DFT results

aqueous-phase reaction of H2F3⁻ with Ge(GeH3)(OH)2-GeH3 (Ge cluster model) that breaks the Ge-Ge bond, extra explicit waters: 3, etchant: 1 M, mechanism: associative by r2SCAN-D4/SMD//B3LYP-D4 (remark: this method missed its lab check) -> Gibbs energy of the product complex relative to the separated reactants (25 °C) -3.7 kJ/mol
breaking in water of the tantalum–oxygen bond of TaO(OH)2-OTaO(OH)2, a cluster mimicking Ta2O5, by NH2OH binding through its own oxygen, with 3 extra explicit water molecules and 1 M etchant, route where the new group first attaches to the metal by ωB97M-V/SMD//B3LYP-D4 (remark: this method missed its lab check; includes the metal's uptake of water; the metal may hold too few waters; forms with a further bridge, which can be much lower, were left out) -> Gibbs energy of the product complex relative to the separated reactants (25 °C) -30.7 kJ/mol
aqueous-phase scission of the tungsten–oxygen bond in WO2(OH)-OWO2OH (a molecular model for WO3) by H2O2 (whose oxygen–oxygen bond stays intact), with 3 extra explicit water molecules and 1 M etchant, route where the new group first attaches to the metal by ωB97M-V/SMD//B3LYP-D4 (remark: this method missed its lab check; includes the metal's uptake of water; the metal may hold too few waters; forms with a further bridge, which can be much lower, were left out) -> Gibbs energy of the product complex relative to the separated reactants (25 °C) 2.2 kJ/mol
the aqueous cleavage of the Si-O bond of Si(OSiH3)2(OH)-OSiH3 (a cluster model of SiO2) by water (helped by H2PO4⁻), 3 further explicit waters, etchant at 1 mol/L, associative path by LC-ωPBE-D3(BJ)/SMD//B3LYP-D4 (remark: this method missed its lab check) -> Gibbs energy of the product complex relative to the separated reactants (25 °C) 30.1 kJ/mol
the aqueous cleavage of the Si-O bond of Si(OH)3-OSi(OH)3 (a cluster model of SiO2) by water (helped by NH4⁺), 3 further explicit waters, etchant at 1 mol/L, associative path by LC-ωPBE-D3(BJ)/SMD//B3LYP-D4 (remark: this method missed its lab check) -> Gibbs energy of the product complex relative to the separated reactants (25 °C) 29.6 kJ/mol
aqueous cleavage of the In-O bond of In(OH)2(H2O)-OGa(OH)2(H2O) (a cluster model of an oxide of In, Ga, Zn or Sn, such as IGZO or ITO) by H3PO4, with 3 extra explicit water molecules and 1 M etchant, route where the new group first attaches to the metal by PBE0-D3(BJ)/SMD//B3LYP-D4 (remark: this method missed its lab check; includes the metal's uptake of water; the metal may hold too few waters; forms with a further bridge, which can be much lower, were left out) -> Gibbs energy of the product complex relative to the separated reactants (25 °C) -58.9 kJ/mol
OH⁻-induced rupture of the Si–Si bond in the model SiGe cluster Si(GeH3)(SiH3)(OH)-SiH3 in water, extra explicit waters: 3, etchant: 1 M, mechanism: associative by PBE0-D3(BJ)/SMD//B3LYP-D4 (remark: this method missed its lab check) -> Gibbs energy of the product complex relative to the separated reactants (25 °C) -75.2 kJ/mol
aqueous cleavage of the Zn-O bond of Zn(OH)(H2O)2-OZn(OH)(H2O)2 (a cluster model of an oxide of In, Ga, Zn or Sn, such as IGZO or ITO) by two HF, microsolvated by 3 additional H2O, c(preassociated etchant) = 1 mol/L, entering ligand first adds to the metal center by r2SCAN-D4/SMD//B3LYP-D4 (remark: this method missed its lab check; includes the metal's uptake of water; the metal may hold too few waters; forms with a further bridge, which can be much lower, were left out) -> Gibbs energy of the product complex relative to the separated reactants (25 °C) -63.9 kJ/mol